Simulation summary

DD-PBE0 on HSE06 geometries run on wurtzite GaN [P63mc], interstitial Ru, charge +1, spin 1/2, about Cs symmetry, nucleus: Ga with 4 N at 1.84 to 2.14 Å and 1 Ru at 2.28 Å, 2.28 Å from the atom with the most spin, mean of 2 alike (remark: this charge is never the stable one; the isotropic part lacks core polarization) finished: isotropic ⁶⁹Ga hyperfine coupling a = -16.9 MHz, axial ⁶⁹Ga hyperfine coupling b (A∥ = a + 2b) = 3.07 MHz